First-principles data

| formula | space group | system | method | remark | result |
|---|---|---|---|---|---|
| CO adsorbed on Ru/Si-terminated CsCl-type RuSi(110) precovered with 6.2 CO per nm² | - | 0.97 nm² of surface per periodic cell | rev-vdW-DF2 | this method missed its lab check on clean surfaces | adsorption energy E_ads (negative = bound) -1.38 eV; ΔΔE_ads vs. clean surface (positive = weaker binding) 0.39 eV |
| aqueous conversion of [Cd(C2H7O7P2)(H2O)4]⁺ (octahedral, singlet, ligand bound by 1 alcohol OH and 1 phosphoryl O, protonated at coordinated alcohol O and phosphoryl O ×3) to [Cd(C2H7O7P2)(H2O)3]⁺ (octahedral, singlet, ligand bound by 1 alcohol OH and 2 phosphoryl O, protonated at coordinated alcohol O and phosphoryl O ×3) | - | balanced by liquid water; ligand, in any protonation state: 1-hydroxyethane-1,1-diphosphonate | LC-ωPBE-D3(BJ)/SMD//B3LYP-D4 with no outer waters | not checked against measurements | standard Gibbs energy change (ΔG°, 25 °C) -5.9 kJ/mol |
| 4H-silicon carbide | P6_3mc | Ag(i) center, 4H polytype, charge 0, spin 1/2, about Cs symmetry, nucleus: Ag with 5 C at 2.00 to 2.44 Å and 5 Si at 2.15 to 2.46 Å, part of the defect, 2.15 Å from the atom with the most spin | DFT-HSE06 | this charge is never the stable one | ∫(ρ↑ − ρ↓) dV over the atom's Voronoi cell 0.016 electrons; integrated s spin density inside the atomic PAW sphere -0.001 electrons; local p-channel spin population (PAW-sphere projection) 0.005 electrons; atomic d spin population ρ_d (PAW sphere) 0.008 electrons |
| amorphous Ga-Zn oxide (Ga:Zn = 1:2) | - | Zn atom (neighbours O at 1.93, 2.00 and 2.01 Å; H at 1.59 Å; nearest metal Zn at 2.74 Å; 1.59 Å from the defect) at an O vacancy holding one H (charge -1; as H on metal; the missing O was bonded to 1 Ga and 3 Zn; nearest metals Ga at 1.7 Å, Zn at 1.9 Å, Zn at 2.1 Å, Zn at 2.3 Å and Ga at 3.5 Å) | r2SCAN ΔSCF | not checked against measurements; a learned potential made the glass; metals trap two of the electrons, and in HSE06 such forms are almost never as stable as charge +1; without the cell's charged background, about 0.2 eV higher per unit of positive charge | zinc 2p core-level binding energy minus its mean value in the film without defects -0.10 eV |
| HfZrO4 | Pc | La on Hf's site next to W on Hf's site, polar orthorhombic phase, Hf and Zr in alternate (001) planes, charge -2, spin 3/2, about C1 symmetry, nucleus: O with 1 Hf at 2.01 Å and 2 Zr at 2.02 to 2.15 Å, 2.91 Å from the atom with the most spin | DFT-HSE06 | - | a_iso(¹⁷O) -6.79 MHz; ¹⁷O dipolar hyperfine coupling T (A∥ = a_iso + 2T) -0.77 MHz; ¹⁷O C_Q -0.93 MHz; nuclear quadrupole coupling asymmetry η 0.76; ∫(ρ↑ − ρ↓) dV over the atom's Voronoi cell 0.028 electrons; integrated s spin density inside the atomic PAW sphere 0.002 electrons |
| freestanding 1T-SnSe2 monolayer with one K adatom | - | - | r2SCAN+rVV10 | - | stable defect charge q (E_F = midgap) 1 e |
| reaction AlH3(N(CH3)3)* → AlH2(N(CH3)3)* + H* on Al-terminated θ-CuAl2(001) precovered with 6.2 I per nm² | - | 1.46 nm² of surface per periodic cell | r2SCAN+rVV10//rev-vdW-DF2 | the same calculation in rev-vdW-DF2 missed its lab check on clean surfaces' barriers; any barrier to entering the layer is left out | E_TS − E(gas-phase reactant) -0.50 eV |
| hydroxylated α-Al2O3(0001), with 15.3 bridging OH per nm² | - | band of the bend of OH bonded to two Al (the higher in wavenumber of 2 such; 2 modes per cell) at the reacting site after the step O-H* + HfBr4 → O-HfBr3* + HBr, 1.4 nm² cell | r2SCAN+rVV10 | such values missed their lab check in r2SCAN+rVV10; the product may have lower forms | harmonic frequency ω of the band's lowest-frequency mode 936 cm⁻¹; highest harmonic normal-mode frequency within the band 943 cm⁻¹ |
| VSi2 | P6222 | Br migration by the interstitial mechanism, at rest Br takes a site of Si and pushes that atom out, in the fastest direction, within the (001) plane, under 1 bar each of HBr and H2, as if the solution stayed dilute and no compound formed | PBEsol + harmonic transition-state theory on rescaled r2SCAN geometries and vibrations | not checked against measurements; the lowest interstitial has a host atom off its site, which may take a high barrier to reach; in the undisturbed crystal it would dissolve less, bind to vacancies much more strongly and perhaps move faster; the small cell strains the saddle, raising its energy | log₁₀ of the permeability Φ (atoms m⁻¹ s⁻¹) at 100 °C -113.8; log₁₀ of the permeability Φ (atoms m⁻¹ s⁻¹) at 400 °C -56.0; log₁₀ of the permeability Φ (atoms m⁻¹ s⁻¹) at 800 °C -29.1 |
| gallium substituting for aluminum near the interface of amorphous Al2O3 on amorphous In3GaZn2O8 | - | 0.6 Å into the amorphous Al2O3 from interface 2, at a site bonded to 5 O, Fermi level at the VBM of amorphous In3GaZn2O8, against α-Ga and fcc Al | HISS | one site in one model; a hybrid's energy for a metal is a doubtful reference; not checked against measurements | defect formation energy in charge state 0 3.02 eV |
| amorphous SiO2 (OH/Si = 1/6, modeled as Si36O75H6) | - | reaction Si-O + HBr → Si-Br + H-O of one molecule with one Si-O bond, site selected for a low-lying product state, Si–O distance 1.61 Å, first shell of 4 O for the attacked Si and 2 Si for the leaving O, Si–O–Si = 141° | r2SCAN on r2SCAN+rVV10 geometries | not checked against measurements; the glass is a bond-switching model | pre-reactive complex energy relative to the separated reactants (free molecule and empty glass) 0.17 eV |
| cubic Y2O3 | Ia-3 | Zn on Y's site, charge 0, spin 1/2, on the Y site with 6 O at a mean 2.28 Å, about C1 symmetry, nucleus: O with 1 Zn at 2.21 Å and 3 Y at 2.29 to 2.33 Å, 2.95 Å from the atom with the most spin | DFT-HSE06 | a lower, rearranged state exists | smallest-magnitude principal value of the ¹⁷O hyperfine tensor 1.43 MHz; principal component of A(¹⁷O) with the second-largest magnitude 1.48 MHz; oxygen-17 hyperfine interaction tensor eigenvalue farthest from zero -21.8 MHz; core-polarization contribution to the ¹⁷O isotropic hyperfine coupling constant 6.48 MHz |
| gas-phase dissociative electron attachment e⁻ + AlMe3(NMe3) → AlMe2(NMe3)⁻ + CH3 | - | - | CCSD(T)//ωB97X-D3(BJ) | not checked against measurements | thermodynamic threshold energy at 0 K 3.53 eV |
| antipolar orthorhombic (Pbca) HfO2 with Al on 12.5% of the cation sites and compensating vacancies on 3.12% of the O sites | - | clamped to the polar phase's (111) plane at +2% biaxial strain, in its own lowest orientation, one quasi-random Hf28Al4O62 cell | HSE06 on r2SCAN+rVV10 geometries | not checked against measurements | calculated electronic band gap (counting any defect levels) 5.7 eV |
| the reaction Co(tmeda)Cl2* → Co(CH3N(CH2)CH2CH2N(CH3)CH3)Cl2* + H* on Si-terminated CoSi2(111) precovered with 8.1 H per nm² | - | 1.49 nm² cell, tmeda: tetramethylethylenediamine | RPBE//rev-vdW-DF2 | an adsorbed state may be short-lived; it may split as it lands; the layer has a lower arrangement that the search missed; the barrier may be far too high, as the path may not begin at the reactant's lowest pose | forward activation barrier from the adsorbed reactant 2.34 eV |
| m-hafnium oxide | - | Zr(Hf)-V(O) complex, charge +1, spin 1/2, on the O site with 3 Hf at a mean 2.08 Å, about C1 symmetry, nucleus: Zr with 6 O at 2.03 to 2.24 Å, part of the defect and with the most spin | DD-PBE0 on HSE06 geometries | the isotropic part is numerically unsure by about 3 MHz; the isotropic part lacks core polarization | isotropic hyperfine parameter a for zirconium-91 -85.0 MHz |
| SiH2I2 adsorbed on a PtSi(011) slab (axes b < a < c), Si-terminated and precovered with 6.3 I per nm² | - | 1.58 nm² of surface per periodic cell | rev-vdW-DF2 | the surface itself rearranges | Bader charge on the adsorbate (net) 0.00 e; change in surface work function after adsorption 0.12 eV; highest harmonic wavenumber of the adsorbate 2213 cm⁻¹ |
| substitutional Be on the W site in amorphous W64B20N16 | - | unweighted average over sites | RPBE on r2SCAN geometries | not checked against measurements; a learned potential made the glass | E_f of the substitutional defect relative to bulk Be and bulk W 0.46 eV |
| parallel bilayer of MgBr2 on ZrSe2 midway between AbC AbC and AbC BcA stacking | - | stacking written from the bottom layer up, anion sites capitalized, lattice mismatch fully accommodated by strain | DFT (LDA) | not checked against measurements | relative energy with respect to AbC AbC stacking 19.84 meV per unit cell; distance from the top atomic plane of the lower layer to the bottom atomic plane of the upper layer 3.177 Å; potential step (top vacuum minus bottom vacuum) 145.8 mV |
| La dopant at the coincident-lattice interphase boundary between Cu(111) and body-centred cubic Ta(110) | - | solute coverage 1 atom per 0.78 nm², 14:10 coincidence cell, 10.2° rotation, Ta strained 3.1% and -2.7% | DFT-r2SCAN | this method missed its lab check; an idealized interface, with no sites tried inside the Ta; the conductor would break within itself first | solute-induced change in the work of separation per solute atom in the Rice-Wang model, solute on the Cu side after fracture (negative = embrittling) -2.55 eV; ΔW_sep (solute on the Cu fracture surface) -0.53 J m⁻² |
| an extra Ag atom in amorphous HfO2 | - | charge +2, Fermi level at mid-gap, mean over cells' lowest sites | PBEsol on r2SCAN geometries | not checked against measurements; a learned potential made the glass; charge or spin leaves the guest in some cells; the glass settled further in some cells | dissolution energy relative to bulk Ag 3.15 eV; solution energy relative to a free Ag atom 0.07 eV |
| 2H-molybdenum disulfide | - | Pt(Mo) center | DFT-HSE06 | - | zero-phonon energy for electron capture at a centre of charge 0 0.72 eV; classical barrier height E_b for radiationless electron capture at defect charge 0 0.52 eV; PL peak position for radiative electron capture by the 0 charge state 0.56 eV |
| ZB Al0.67Sc0.33N containing 8.33% calcium and 8.33% hafnium (cation basis) | - | no applied stress, one SQS realization with cell contents Al24Sc16Hf4Ca4N48 | r2SCAN+rVV10 | - | effective coordination number of Hf 3.9; mean bond length at Hf sites 2.044 Å; effective coordination number of N 3.7; mean bond length at N sites 1.985 Å |
| SiH2(NEt2)2 adsorbed on Ge(100)-(2×1), with one Cl on each dimer atom | - | undissociated, 0.39 molecules/nm² | r2SCAN+rVV10 | - | surface deformation energy 0.00 eV; deformation energy of the adsorbate 0.02 eV; ΔE_int of the deformed adsorbate and slab -0.53 eV; ΔE_c,nl on adsorption (nonlocal dispersion term) -0.37 eV |
| hexagonal lanthanum oxide | - | Al(La)-V(O) complex, charge -2, spin 1, on the O site with 4 La at a mean 2.39 Å, about C1 symmetry, nucleus: Al with 3 O at 1.83 to 1.86 Å, part of the defect, 3.91 Å from the atom with the most spin | PBEsol on HSE06 geometries | the ground state is unsure; probably depends on the cell's size | aluminum-27 nuclear quadrupole coupling eQV_zz/h 7.71 MHz; ∫(ρ↑ − ρ↓) dV over the atom's Voronoi cell -0.001 electrons |
| amorphous In-Ga-Zn oxide (In:Ga:Zn = 3:2:1) | - | In atom (neighbours O at 2.05, 2.15, 2.35 and 2.47 Å; H at 1.69 Å; nearest metal Ga at 3.12 Å; 1.69 Å from the defect) at an O vacancy holding one H (charge -1; as H on metal; the missing O was bonded to 2 In and 2 Ga; nearest metals Ga at 1.6 Å, Ga at 1.7 Å, In at 2.5 Å, In at 2.9 Å and In at 3.5 Å) | LAK ΔSCF on r2SCAN geometries | not checked against measurements; a learned potential made the glass; metals trap two of the electrons, and in HSE06 such forms are almost never as stable as charge +1; includes a lasting rearrangement of the glass; without the cell's charged background, about 0.2 eV higher per unit of positive charge | indium 3d core-level binding energy minus its mean value in the film without defects -0.09 eV |
| the reaction AlH(CH3)2* → AlH(CH3)* + CH3* on Al/Ni-terminated NiAl(110) precovered with 3.2 PF3 per nm² | - | 0.94 nm² cell | r2SCAN+rVV10//rev-vdW-DF2 | the same calculation in rev-vdW-DF2 missed its lab check on clean surfaces' barriers | forward activation barrier from the adsorbed reactant 0.35 eV; E_a of the reverse step, with the products adsorbed apart as the reference 0.55 eV; E_TS − E(gas-phase reactant) -1.60 eV; coverage-induced shift of the transition-state energy from its clean-surface value, both relative to the gas phase 0.18 eV |
| BN | F-43m | Co on B's site, neutral, 2 unpaired electrons | DFT-r2SCAN | rough, as its electronic state depends on the k-points | off-center displacement of Co 0.00 Å |
| (-111)-oriented monoclinic ZrO2 after surface hydroxylation (4.5 × 10¹⁴ OH/cm² in bridging sites) | - | C atom (bonded to 2 N, and to Zr of the surface) of intact adsorbed 1,3-dimethylimidazol-2-ylidene, 0.75 nm⁻² coverage | r2SCAN ΔSCF on r2SCAN+rVV10 geometries | not checked against measurements; a bond of the surface opens | C 1s CLS relative to C with 2 N neighbors in the gaseous NHC IMe 0.33 eV; initial-state part of the C 1s shift (relative to C bonded to 2 N in gaseous IMe) 1.62 eV; final-state (screening) part of the C 1s shift (relative to C bonded to 2 N in gaseous IMe) -1.29 eV |
| NH adsorbed on Al/Co-terminated CoAl(110) precovered with 14.3 Al per nm² | - | 0.91 nm² cell | r2SCAN+rVV10//rev-vdW-DF2 | the same calculation in rev-vdW-DF2 missed its lab check on clean surfaces; the slab's lower magnetic state isn't used | formation energy relative to NH3(g) and H2(g) -1.30 eV; ΔΔE_ads vs. clean surface (positive = weaker binding) -0.77 eV |
| the reaction Mo(cyclo[CCHCHCHCH])(Cp)* → Mo(Cp)* + cyclo[CCHCHCHCH]* on Mo(111) | - | - | r2SCAN+rVV10//rev-vdW-DF2 | this method puts whole depositions too far uphill; an adsorbate's ring lies on the surface, and has nearly left its metal | energy of reaction with all species adsorbed separately -0.34 eV |
| N_O with an additional H near the a-SiO2/a-InGaZnO4 interface, model 2 | - | distance from interface 2 into the amorphous InGaZnO4: 3.5 Å | DFT-HSE06 | one site in one model; includes a wider rearrangement of the stack; not checked against measurements | passivation reaction energy referenced to H2 molecules, with the Fermi level at mid-gap of amorphous InGaZnO4 (negative = exothermic) -1.92 eV |